Within HSE06+D3, ZrSSe [No. 11] (biaxially strained by -1.5% in the (100) plane) is found to have an average volume per atom of 24.1 Å³ per atom. CaMg$_2$PdPt [No. 63] was studied in r2SCAN, where its average volume per atom equals 20.6 Å³ per atom.